Computed values

compound, case, functional, remark, result
gas-phase reaction BiH2Et → BiH2 + Et, -, ωB97M-V//PBE0-D3(BJ), not checked against measurements, "DH_298 (bond dissociation enthalpy) 188.5 kJ/mol; ΔG (298 K, 1 bar) 137 kJ/mol; ΔG (500 K, 1 bar) 101 kJ/mol; ΔG (700 K, 1 bar) 67 kJ/mol"
gas-phase reaction GaCl2 → GaCl + Cl, -, ωB97M-V//PBE0-D3(BJ), not checked against measurements, "DH_298 (bond dissociation enthalpy) 192.6 kJ/mol; ΔG (298 K, 1 bar) 162 kJ/mol; ΔG (500 K, 1 bar) 140 kJ/mol; ΔG (700 K, 1 bar) 119 kJ/mol"
gas-phase reaction Hf(CF3)Cl3 → Hf(CF3)Cl2 + Cl, -, r²SCAN-D4//PBE0-D3(BJ), "not checked against measurements; a species has a lower, rearranged form", DH_298 (bond dissociation enthalpy) 523.8 kJ/mol
gas-phase reaction HfCl3(Me-amd) → HfCl2(Me-amd) + Cl, "Me-amd: N,N'-dimethylacetamidinato", PBE0-D3(BJ), not checked against measurements, DH_298 (bond dissociation enthalpy) 496.0 kJ/mol; entropy change of the reaction at 298 K and 1 bar 123 J/(mol K)
gas-phase reaction SiMe3(OtBu) → SiMe2(OtBu) + Me, -, CCSD(T)//PBE0-D3(BJ), -, DH_298 (bond dissociation enthalpy) 386.3 kJ/mol
gas-phase reaction InCl2(OAc) → InCl2 + OAc, -, PBE0-D3(BJ), not checked against measurements, DH_298 (bond dissociation enthalpy) 369.6 kJ/mol; entropy change of the reaction at 298 K and 1 bar 188 J/(mol K)
gas-phase reaction Cd(OtBu)2 → Cd(OtBu) + OtBu, -, r²SCAN-D4//PBE0-D3(BJ), not checked against measurements, DH_298 (bond dissociation enthalpy) 271.3 kJ/mol
the gas-phase reaction SiF3(NMe2) → SiF3 + NMe2, -, r²SCAN-D4//PBE0-D3(BJ), not checked against measurements, DH_298 (bond dissociation enthalpy) 406.6 kJ/mol
the gas-phase reaction Fe(Me-amd)2 → Fe(Me-amd) + Me-amd, "Me-amd: N,N'-dimethylacetamidinato", PBE0-D3(BJ), not checked against measurements; a ground state's spin is unsure, DH_298 (bond dissociation enthalpy) 384.5 kJ/mol; entropy change of the reaction at 298 K and 1 bar 182 J/(mol K)
gas-phase reaction SiMe3(acac) → SiMe3 + acac, acac: acetylacetonato, ωB97M(2)//PBE0-D3(BJ), not checked against measurements, DH_298 (bond dissociation enthalpy) 413.2 kJ/mol
gas-phase reaction MoCl5(NiPr2) → MoCl5 + NiPr2, -, ωB97M(2)//PBE0-D3(BJ), not checked against measurements, DH_298 (bond dissociation enthalpy) 131.8 kJ/mol
gas-phase reaction Ge(OSiMe3)4 → Ge(OSiMe3)3 + OSiMe3, -, ωB97M(2)//PBE0-D3(BJ), not checked against measurements, DH_298 (bond dissociation enthalpy) 475.9 kJ/mol
gas-phase reaction Sc(OtBu)3 → Sc(OtBu)2 + OtBu, -, r²SCAN-D4//PBE0-D3(BJ), not checked against measurements, DH_298 (bond dissociation enthalpy) 458.7 kJ/mol
gas-phase reaction Cu(hfac)2(NH2Me) → Cu(hfac)2 + MeNH2, hfac: hexafluoroacetylacetonato, r²SCAN-D4//PBE0-D3(BJ), this method missed its lab check, DH_298 (bond dissociation enthalpy) 72.8 kJ/mol
gas-phase reaction SnH3(OMe) → SnH2(OMe) + H, -, ωB97M-V//PBE0-D3(BJ), -, "DH_298 (bond dissociation enthalpy) 309.2 kJ/mol; ΔG (298 K, 1 bar) 273 kJ/mol; ΔG (500 K, 1 bar) 248 kJ/mol; ΔG (700 K, 1 bar) 222 kJ/mol"
gas-phase reaction AlEtCl2 → AlCl2 + Et, -, CCSD(T)//PBE0-D3(BJ), not checked against measurements, DH_298 (bond dissociation enthalpy) 327.1 kJ/mol
gas-phase reaction Te(NEt2)2 → Te(NEt2) + NEt2, -, ωB97M(2)//PBE0-D3(BJ), not checked against measurements, DH_298 (bond dissociation enthalpy) 175.0 kJ/mol
gas-phase reaction Zn(OtBu)2 → Zn(OtBu) + OtBu, -, ωB97M(2)//PBE0-D3(BJ), not checked against measurements, DH_298 (bond dissociation enthalpy) 367.1 kJ/mol
gas-phase reaction Cr(C2Me2)(CO)5 → Cr(C2Me2)(CO)4 + CO, C2Me2: 2-butyne, ωB97M(2)//PBE0-D3(BJ), this method missed its lab check, DH_298 (bond dissociation enthalpy) 75.4 kJ/mol
the gas-phase reaction Mo(CO)5(CNMe) → Mo(CO)5 + CNMe, CNMe: methyl isocyanide, PBE0-D3(BJ), this method missed its lab check, DH_298 (bond dissociation enthalpy) 186.9 kJ/mol; entropy change of the reaction at 298 K and 1 bar 155 J/(mol K)
gas-phase reaction NiCl2(OH2) → NiCl2 + H2O, -, CCSD(T)//PBE0-D3(BJ), the program warned about an electronic state, DH_298 (bond dissociation enthalpy) 92.1 kJ/mol
gas-phase reaction Zn(SiMe3)2 → Zn(SiMe3) + SiMe3, -, r²SCAN-D4//PBE0-D3(BJ), -, DH_298 (bond dissociation enthalpy) 242.2 kJ/mol
gas-phase reaction GeH3(OEt) → GeH2(OEt) + H, -, ωB97M(2)//PBE0-D3(BJ), -, DH_298 (bond dissociation enthalpy) 349.6 kJ/mol
gas-phase reaction SnMe2(OMe)2 → SnMe(OMe)2 + Me, -, ωB97M(2)//PBE0-D3(BJ), -, DH_298 (bond dissociation enthalpy) 290.9 kJ/mol
the gas-phase reaction SnMe3(OPh) → SnMe3 + OPh, -, PBE0-D3(BJ), not checked against measurements, DH_298 (bond dissociation enthalpy) 276.7 kJ/mol; entropy change of the reaction at 298 K and 1 bar 167 J/(mol K)
gas-phase reaction AgCl(CO) → AgCl + CO, -, PBE0-D3(BJ), not checked against measurements, DH_298 (bond dissociation enthalpy) 114.4 kJ/mol; entropy change of the reaction at 298 K and 1 bar 142 J/(mol K)
gas-phase reaction Ca(iPr-fmd)2 → Ca(iPr-fmd) + iPr-fmd, "iPr-fmd: N,N'-diisopropylformamidinato", ωB97M(2)//PBE0-D3(BJ), not checked against measurements, DH_298 (bond dissociation enthalpy) 438.3 kJ/mol
gas-phase reaction Sb(SiMe3)Cl2 → SbCl2 + SiMe3, -, ωB97M(2)//PBE0-D3(BJ), -, DH_298 (bond dissociation enthalpy) 253.0 kJ/mol
gas-phase reaction Pt(MeCp)2 → Pt(MeCp) + MeCp, -, ωB97M(2)//PBE0-D3(BJ), not checked against measurements, DH_298 (bond dissociation enthalpy) 363.1 kJ/mol
gas-phase reaction Cu(tfac) → Cu + tfac, tfac: trifluoroacetylacetonato, PBE0-D3(BJ), not checked against measurements, DH_298 (bond dissociation enthalpy) 329.5 kJ/mol; entropy change of the reaction at 298 K and 1 bar 143 J/(mol K)
gas-phase reaction YCp3(AsH3) → YCp3 + AsH3, -, PBE0-D3(BJ), not checked against measurements, DH_298 (bond dissociation enthalpy) 42.0 kJ/mol; entropy change of the reaction at 298 K and 1 bar 145 J/(mol K)
the gas-phase reaction Si(OMe)3(acac) → Si(OMe)3 + acac, acac: acetylacetonato, r²SCAN-D4//PBE0-D3(BJ), not checked against measurements, DH_298 (bond dissociation enthalpy) 411.8 kJ/mol